{"formula": "Heusler MnCo2Si", "sg": "Fm-3m", "xc": "r2SCAN", "D_calc [g/cm^3]": 7.67, "formation energy with respect to competing phases [meV per atom]": -123, "cohesive energy per atom [eV/atom]": 4.81, "density of states at the Fermi energy [per eV per atom]": 0.28}
{"formula": "monoclinic V5Te4", "sg": "C2/m", "xc": "r2SCAN+rVV10", "D_calc [g/cm^3]": 6.45, "formation energy with respect to competing phases [meV per atom]": 32, "cohesive energy per atom [eV/atom]": 4.39, "density of states at the Fermi energy [per eV per atom]": 0.20}
{"formula": "tetragonal CdAs2", "sg": "I4122", "xc": "r2SCAN+rVV10", "D_calc [g/cm^3]": 5.83, "formation energy with respect to competing phases [meV per atom]": -25, "cohesive energy per atom [eV/atom]": 2.62, "lab value": "density 5.64 g/cm³ (tetragonal)"}
{"formula": "monoclinic ordered W0.9375Mo0.0625B", "sg": "C2", "xc": "r2SCAN", "D_calc [g/cm^3]": 15.19, "formation energy with respect to competing phases [meV per atom]": 14, "cohesive energy per atom [eV/atom]": 7.38, "density of states at the Fermi energy [per eV per atom]": 0.38}
{"formula": "cubic Pd6GdNaO8", "sg": "Pm-3", "xc": "r2SCAN", "D_calc [g/cm^3]": 8.21, "formation energy with respect to competing phases [meV per atom]": -33, "cohesive energy per atom [eV/atom]": 4.52, "density of states at the Fermi energy [per eV per atom]": 0.14}
{"formula": "monoclinic RbTaP2O8", "sg": "C2/m", "xc": "r2SCAN", "D_calc [g/cm^3]": 3.98, "formation energy with respect to competing phases [meV per atom]": -17, "cohesive energy per atom [eV/atom]": 5.86}
{"formula": "monoclinic NbScSr2O6", "sg": "P21/c", "xc": "r2SCAN", "D_calc [g/cm^3]": 5.19, "cohesive energy per atom [eV/atom]": 6.53}
{"formula": "orthorhombic AsPO4", "sg": "Pnma", "xc": "r2SCAN+rVV10", "D_calc [g/cm^3]": 3.79, "formation energy with respect to competing phases [meV per atom]": -88, "cohesive energy per atom [eV/atom]": 4.92}
{"formula": "tetragonal CdHg2MgTe4", "sg": "I-42m", "xc": "r2SCAN+rVV10", "D_calc [g/cm^3]": 6.34, "formation energy with respect to competing phases [meV per atom]": 11, "cohesive energy per atom [eV/atom]": 2.29}
{"formula": "orthorhombic NbTe3", "sg": "Cmcm", "xc": "r2SCAN+D4", "D_calc [g/cm^3]": 7.30, "formation energy with respect to competing phases [meV per atom]": 22, "density of states at the Fermi energy [per eV per atom]": 0.41}
{"formula": "rock-salt PbSe", "sg": "Fm-3m", "xc": "r2SCAN+rVV10", "D_calc [g/cm^3]": 8.21, "formation energy with respect to competing phases [meV per atom]": -358, "cohesive energy per atom [eV/atom]": 3.57, "lab value": "density 8.15 g/cm³ (cubic), cohesive energy 523 kJ/mol, or 2.71 eV per atom (heats of formation)"}
{"formula": "orthorhombic TiZr2N", "sg": "C2221", "xc": "r2SCAN", "D_calc [g/cm^3]": 6.04, "formation energy with respect to competing phases [meV per atom]": 57, "cohesive energy per atom [eV/atom]": 6.23, "density of states at the Fermi energy [per eV per atom]": 0.44}
{"formula": "cubic RhNiNb6", "sg": "Pm-3", "xc": "r2SCAN", "D_calc [g/cm^3]": 8.95, "formation energy with respect to competing phases [meV per atom]": 33, "cohesive energy per atom [eV/atom]": 6.28, "density of states at the Fermi energy [per eV per atom]": 0.76}
{"formula": "tetragonal Ga4V2Zr", "sg": "I4/mmm", "xc": "r2SCAN+rVV10", "D_calc [g/cm^3]": 7.29, "formation energy with respect to competing phases [meV per atom]": -52, "cohesive energy per atom [eV/atom]": 4.51, "density of states at the Fermi energy [per eV per atom]": 0.17}
{"formula": "tetragonal Ga3Fe", "sg": "P42/mnm", "xc": "r2SCAN+rVV10", "D_calc [g/cm^3]": 7.16, "cohesive energy per atom [eV/atom]": 3.61}
{"formula": "orthorhombic SnHfTe4", "sg": "Cmc21", "xc": "rev-vdW-DF2", "D_calc [g/cm^3]": 7.11, "formation energy with respect to competing phases [meV per atom]": 43}
{"formula": "triclinic ordered Ge0.3125Si0.6875", "sg": "P1", "xc": "r2SCAN", "D_calc [g/cm^3]": 3.34, "formation energy with respect to competing phases [meV per atom]": 7, "cohesive energy per atom [eV/atom]": 4.41}
{"formula": "Cu2MoSe4", "sg": "I-42m", "xc": "r2SCAN+D4", "D_calc [g/cm^3]": 5.46, "formation energy with respect to competing phases [meV per atom]": 31}
{"formula": "rhombohedral WSn3O6", "sg": "R-3", "xc": "r2SCAN", "D_calc [g/cm^3]": 7.13, "formation energy with respect to competing phases [meV per atom]": 125, "cohesive energy per atom [eV/atom]": 5.13}
{"formula": "monoclinic Mo2TaO8", "sg": "Cm", "xc": "r2SCAN+U", "D_calc [g/cm^3]": 4.71, "formation energy with respect to competing phases [meV per atom]": 44}
{"formula": "MgZnSe2", "sg": "I-42d", "xc": "r2SCAN", "D_calc [g/cm^3]": 4.20, "formation energy with respect to competing phases [meV per atom]": 14, "cohesive energy per atom [eV/atom]": 3.21}
{"formula": "monoclinic Al4CdAs4S", "sg": "Cm", "xc": "r2SCAN", "D_calc [g/cm^3]": 3.96, "formation energy with respect to competing phases [meV per atom]": -8, "cohesive energy per atom [eV/atom]": 3.66}
{"formula": "Ta3Pt", "sg": "Pm-3n", "xc": "r2SCAN", "D_calc [g/cm^3]": 17.80, "formation energy with respect to competing phases [meV per atom]": -14, "cohesive energy per atom [eV/atom]": 7.85, "density of states at the Fermi energy [per eV per atom]": 1.23}
{"formula": "triclinic Mg2Li2Si4O11", "sg": "P-1", "xc": "r2SCAN", "D_calc [g/cm^3]": 2.86, "formation energy with respect to competing phases [meV per atom]": 13, "cohesive energy per atom [eV/atom]": 5.92}
{"formula": "orthorhombic Mo2Ti3Si3", "sg": "Amm2", "xc": "r2SCAN", "D_calc [g/cm^3]": 5.91, "formation energy with respect to competing phases [meV per atom]": 93, "cohesive energy per atom [eV/atom]": 5.53, "density of states at the Fermi energy [per eV per atom]": 0.58}
{"formula": "monoclinic Sn3Zn3Cu6Se4S8", "sg": "Cm", "xc": "r2SCAN", "D_calc [g/cm^3]": 5.00, "formation energy with respect to competing phases [meV per atom]": 19, "cohesive energy per atom [eV/atom]": 3.49}
{"formula": "orthorhombic Y3GeS2", "sg": "Immm", "xc": "r2SCAN", "D_calc [g/cm^3]": 4.91, "formation energy with respect to competing phases [meV per atom]": -9, "cohesive energy per atom [eV/atom]": 5.64, "density of states at the Fermi energy [per eV per atom]": 0.26}
{"formula": "Lu", "sg": "P63/mmc", "case": "no spin", "xc": "r2SCAN", "D_calc [g/cm^3]": 10.02, "cohesive energy per atom [eV/atom]": 4.30, "density of states at the Fermi energy [per eV per atom]": 1.664, "lab value": "Lu (hcp, P63/mmc): density 9.849 g/cm³ (298 K), cohesive energy 428 kJ/mol"}
{"formula": "tetragonal Ir3Ni", "sg": "I4/mmm", "case": "no spin", "xc": "r2SCAN", "D_calc [g/cm^3]": 19.72, "cohesive energy per atom [eV/atom]": 6.49, "density of states at the Fermi energy [per eV per atom]": 1.269}
{"formula": "orthorhombic Dy3Sb2Te", "sg": "Immm", "xc": "r2SCAN+rVV10", "D_calc [g/cm^3]": 8.17, "formation energy with respect to competing phases [meV per atom]": -7, "density of states at the Fermi energy [per eV per atom]": 0.29}
{"formula": "orthorhombic MoYO3", "sg": "Pnma", "xc": "r2SCAN+U", "D_calc [g/cm^3]": 6.25, "formation energy with respect to competing phases [meV per atom]": -22}
{"formula": "Ti6PdZn", "sg": "Pm-3", "xc": "r2SCAN", "D_calc [g/cm^3]": 5.92, "formation energy with respect to competing phases [meV per atom]": 10, "cohesive energy per atom [eV/atom]": 4.44, "density of states at the Fermi energy [per eV per atom]": 1.00}